| Crystal | Space group | Case | Theory | Result |
|---|---|---|---|---|
| Zr2S3Se | - | 2D sheet | DFT-PBEsol | calculated band gap 0.68 eV |
| In2AlAs3 | I-4m2 | - | DFT-PBEsol | calculated smallest direct gap 0.263 eV |
| KLaZr2O6 | Amm2 | - | HSE06@PBE | calculated band gap 5.25 eV |
| CoPd | P3m1, trigonal | - | DFT-PBE | volume 13.3 Å³ per atom |